DFT results

Formula; Symmetry; Case; Functional; Remark; Result
S vacancy plus F close to the interface between amorphous SiO2 and a MoS2 monolayer; -; defect depth 1.5 Å from interface 1, host monolayer MoS2; HSE06+D3(BJ); "one site in one model; shallow levels aren't counted"; "thermodynamically stable charge state for a Fermi energy at the VBM of single-layer MoS2 1 e; most stable charge state for E_F at the CBM of single-layer MoS2 -1 e"
low-cristobalite SiO2(101) (single-silanol coverage: 4.9 nm⁻²); -; band of the Si-Cl stretch of Cl bonded to Si (one mode per cell) at the reacting site after the step O-H* + SiMe3Cl → O-SiMe2Cl* + CH4, supercell cross-section 1.6 nm²; rev-vdW-DF2; the product may have lower forms; mean length of the bonds involved in the stretch 2.127 angstrom
3C-silicon carbide; F-43m, cubic; boron–carbon defect pair (B_Si–C_Si), 3C polytype, charge +1, Cs symmetry, local vibrational mode: the highest of 6, mainly a stretch of C-C; PBEsol at r2SCAN's lattice; the structure may be metastable in r2SCAN; harm. freq. 1018 cm-1
amorphous In-Ga oxide (In:Ga = 1:2); -; "Ga atom (with a share of the trapped electrons; neighbours O at 1.85, 1.88 and 1.88 Å; nearest metal In at 2.54 Å; 2.83 Å from the defect) at an O vacancy holding one H (charge -1; as H on metal; the missing O was bonded to 3 In and 1 Ga; nearest metals Ga at 1.8 Å, In at 2.2 Å, In at 2.4 Å, In at 2.7 Å and Ga at 2.8 Å)"; r2SCAN; "a learned potential made the glass; metals trap two of the electrons, and in HSE06 such forms are almost never as stable as charge +1; includes a lasting rearrangement of the glass"; increase in s-electron count within the atomic sphere relative to the same atom without the defect 0.11
Be-substituted wurtzite ZnO (25% cation-site substitution); -; 0% biaxially strained (0001) film, disorder represented by a single Zn36Be12O48 SQS, concerted polarization flip through the flat-layered hexagonal structure; HSE06 on r2SCAN+rVV10 geometries; -; calculated energy band gap (at the transition state) 3.51 eV
ZnO(0001) (wurtzite, hydroxylated, 5.6 bridging OH/nm²); -; "surface Zn atom (bonded to 3 O, and to O of the adsorbate; 1.4 Å below the adsorbate-free surface's top heavy atom) beside intact adsorbed iPrOH, θ = 0.92 nm⁻²"; r2SCAN ΔSCF on r2SCAN+rVV10 geometries; "the slab has an unscreened polarization field; the slab's own field lowers the top's lines by roughly 0.2 eV against the substrate's; at best metastable, as a reacted form is lower; a bond of the surface opens"; "Zn 2p3/2 core-level shift with respect to the substrate line 0.13 eV; Zn 2p3/2 initial-state shift vs. the substrate line -0.01 eV"
Si3H8 adsorbed on Si-terminated Mo3Si(110) precovered with 8.9 Si per nm²; -; 1.35 nm² cell; RPBE//rev-vdW-DF2; "the same calculation in rev-vdW-DF2 missed its lab check on clean surfaces; it may split as it lands; it binds differently on the clean surface"; ΔΔE_ads vs. clean surface (positive = weaker binding) 1.23 eV
wurtzite ZnO with Na on 8.33% of the cation sites and Y on 8.33% of the cation sites; -; stress-free, one quasi-random Zn40Na4Y4O48 cell, uniform polarization reversal through the layered hexagonal structure; r2SCAN+rVV10; not checked against measurements; "switching barrier E_b 61.0 meV per formula unit; end-point energy difference of the switching path (final minus initial) at fixed dopant arrangement 0.9 meV per formula unit; c-axis spontaneous polarization, half the polarization change on switching 72.7 μC/cm²"
wurtzite beryllium oxide; -; boron–vacancy defect pair (B_Be–V_Be), minimum-energy configuration at every charge state; HSE06; not checked against measurements; "lowest eigenvalue of the elastic dipole tensor in charge state 0 (positive for lattice expansion) -3.6 eV; middle principal value of the elastic dipole tensor P_ij at q = 0 (positive = expands the crystal) 1.4 eV; maximum eigenvalue of the elastic dipole tensor P_ij for q = 0 (positive = expansive) 1.9 eV"
ZrSi2; Cmcm; free-standing 0.84 nm thick (110) film, 14 atomic layers, both faces Si-terminated and cut 0.37 Å above the next Si layer, 300 K, current along [001], by projection on atomic spheres; r2SCAN; -; layer-resolved ballistic conductance fraction (layer 7 from the top, Si plane) 1.8 %
α-In2Se3-type Al2Se2Te monolayer ordered Se-Al-Se-Al-Te upward; -; polar form: fourfold metal down, structure: reversed, fourfold metal up, lattice of the polar form; HSE06 on r2SCAN+rVV10 geometries; not checked against measurements; "vacuum-aligned VBM (top-side vacuum, at fractional distance 0.29 from Γ to M) -5.347 eV; CBM energy at the M point referenced to the top-surface vacuum level -2.622 eV"
isolated slab with 6 metal-atom layers built from bulk ferroelectric Pca21 ZrO2 in the (001) orientation; -; polar axis c, 1×2 cell, with 2 × (OH⁻ added on the positive face and H⁺ added on the negative face), doped with 1 N for O and 1 F for O per 53 Å² cell, dopants in the outermost cation layer at the polarization's positive face; r2SCAN on r2SCAN+rVV10 geometries; "not checked against measurements; includes a lasting rearrangement of the host"; N doping energy relative to HF and NH3 as reactants and H2O as product 0.162 eV per N